Calculated properties

At the scalar-relativistic r2SCAN level, an isolated system of one neutral boron atom and one neutral scandium atom (lowest electronic state found, the interaction energy over the bare nuclei's repulsion) (remark: not checked against measurements) shows a Coulomb screening function at an internuclear distance of 0.1 Å of 0.519, a Coulomb screening function at an internuclear distance of 0.125 Å of 0.457, a Coulomb screening function at an internuclear distance of 0.15 Å of 0.406, a Coulomb screening function at an internuclear distance of 0.2 Å of 0.324, a Coulomb screening function at an internuclear distance of 0.25 Å of 0.258 and a Coulomb screening function at an internuclear distance of 0.3 Å of 0.205.

According to r2SCAN + T-matrix and Boltzmann transport, Co on C's site in 4H-SiC in P63mc (4H polytype, quasi-cubic (k) C site, charge -1, Co relaxed off the site, like an interstitial beside a vacancy, no free-carrier scattering, averaged over directions) (remark: this method missed its lab check on dopants that give free carriers; the defect's scattering is probably a little low; rough, as it's largely extrapolated to long waves) has a k_L (300 K, defect conc. 1e21 cm⁻³) of 55.0 W m-1 K-1.

According to DFT-r2SCAN, an O atom (bonded to 1 In and 3 Zn at 1.99 to 2.20 Å) (the higher in coupling of 2 such) in amorphous InZnO_x (In/Zn = 1/2) (defect-free, quenched sample 1) (remark: such values missed their lab check; a learned potential made the glass; the sign means little, as η is near 1) has a ¹⁷O quadrupolar coupling constant C_Q of 2.53 MHz and an EFG tensor asymmetry of 0.96.

At the PBEsol + Boltzmann transport with a constant mean free path level, B33 ZrPt (r2SCAN structure, axes a < c < b) (remark: not checked against measurements; the lattice has imaginary phonons at 295 K in one or more functionals) shows an orbital magnetoresistance with the field perpendicular to the current (three-axis average, field × mean free path = 100 T nm) of 1.8 %, an orbital magnetoresistance with the field perpendicular to the current (three-axis average, field × mean free path = 1000 T nm) of 38 %, a three-axis-averaged longitudinal orbital magnetoresistance at Bλ = 100 T·nm of 0.78 % and a three-axis-averaged longitudinal orbital magnetoresistance at Bλ = 1000 T·nm of 14 %.

At the r2SCAN on r2SCAN+rVV10 geometries level, a surface Mo atom (bonded to H, O and 10 Mo; 1.2 Å below the adsorbate-free surface's top heavy atom) beside reacted HexSH (split into C6H13S (on Mo) and H (on Mo)) on Mo(110) surface with a 1/2 ML (2×1) oxygen overlayer in threefold sites (coverage 0.89 per nm²) (remark: other products may be lower) shows a ground-state q_Bader(Mo) of 0.47 e and a final-state Bader charge of Mo, including the core-hole charge of 0.01 e.

According to DFT-r2SCAN, Cl on C's site in C in Fd-3m has a shortest Cl–C bond length, q = -1 of 1.71 Å, a Cl off-site displacement, q = -1 of 0.41 Å, a shortest Cl–C bond length, q = -2 of 1.70 Å and a Cl off-site displacement, q = -2 of 0.47 Å.

At the vdW-DF2 level, 1,3-dimethylimidazol-2-ylidene adsorbed on TiN(111), with a full layer of NH in the places of the next N (coverage 1.08 per nm², intact) (remark: not checked against measurements; an idealized termination) shows a ΔE_ads (negative means binding) of -0.56 eV.

At the DFT-r2SCAN level, the N(i) defect in bixbyite In2O3 (charge 0, C1 symmetry, atom: the defect's N, with 1 O and 3 In as neighbours) shows an Einstein wavenumber ν̃_E in the stiffest direction with the remaining atoms held fixed of 849 cm-1, an Einstein wavenumber along the intermediate principal axis (all other atoms fixed) of 588 cm-1 and an Einstein-oscillator wavenumber ν̃_E for one atom vibrating along its axis of smallest force constant in an otherwise rigid lattice of 337 cm-1.

According to HSE06 ΔSCF on r2SCAN+rVV10 geometries, a Ga atom (bonded to 3 Cl, and to O of the surface) of intact adsorbed GaCl3 on amorphous InGaZnO4 with 6.9 OH per nm² (coverage 0.86 per nm²) (remark: its lab check passed, but had no case like this; one small patch, and a learned potential made the glass; the surface is metastable, as it has a lower form; its calibration, in a metal, may not carry over; at best metastable, as a reacted form is lower) has a binding energy E_b of the gallium 2p3/2 level with respect to the vacuum level of the surface without adsorbates (calibrated to one measured line) of 1123.85 eV.

At the B2GP-PLYP-D3(BJ)//ωB97X-D3(BJ) level, the gas-phase dissociative electron attachment e⁻ + GeOI → GeI + O⁻ (remark: not checked against measurements) shows a 0 K thermochemical threshold energy of 2.69 eV.

According to r2SCAN on r2SCAN+rVV10 geometries, intact adsorbed SiH3Cl on a-Al2O3 functionalized with OH at 7.2 groups/nm² (coverage 0.90 per nm²) (remark: one small patch, and a learned potential made the glass; the surface is metastable, as it has a lower form; a bond of the surface opens) has an E_vac(with adsorbate) − E_vac(without adsorbate) of 0.25 eV.

According to HSEsol, the H(i) defect in cuprite (Cu2O) (in its lowest form at each charge) (remark: not checked against measurements) has a donor level (+1/0) above E_v of 0.70 eV, a pressure derivative of the (+1/0) level position above the valence-band maximum of -25 meV/GPa and a pressure coefficient of E_C − ε(+1/0) of 48 meV/GPa.

According to LC-ωPBE-D3(BJ)/SMD//B3LYP-D4, Si-F cleavage by H2O(l) in Si(OH)2F-F (3 further explicit waters, in pure water, associative path) (remark: this method missed its lab check) has a Gibbs energy of activation at 25 °C taken as the largest increase from the reactants or any preceding minimum of 43.9 kJ/mol and a log10 of the per-bond transition state theory rate in s⁻¹ at 25 °C in pure H2O of 5.1.

At the RPBE level, AsH3 on an otherwise clean Ir(111) surface (coverage 0.98 per nm², reacted: split into As (on Ir) and 3 × H (on Ir), 3 As-H bonds opened) (remark: the same calculation in r2SCAN+rVV10 missed its lab check; other products may be lower) shows an energy change on reactive adsorption of the gas-phase molecule (negative if exothermic) of -2.89 eV.

At the DFT-r2SCAN level, F on O's site in amorphous In-Ga-Zn oxide (In:Ga:Zn = 1:1:4) (remark: a learned potential made the glass; not checked against measurements; the sites that gave a value needn't be typical) shows a standard deviation over sites of the reaction energy for filling the O vacancy from ½F2 (charge 0 when empty, +1 when filled, Fermi level at the CBM) of 0.29 eV and a standard deviation over sites of the reaction energy for filling the O vacancy from ½F2 (charge +2 when empty, +1 when filled, Fermi level at the CBM) of 0.16 eV.

According to RPBE//rev-vdW-DF2, Ti(C2H5)Cl3* → TiCl3* + C2H5* on the Al-terminated γ-TiAl (110) surface (remark: this method puts whole depositions too far uphill; may include the slab's own magnetism) has a reaction energy E_rxn, non-interacting separate adsorbates of 0.07 eV.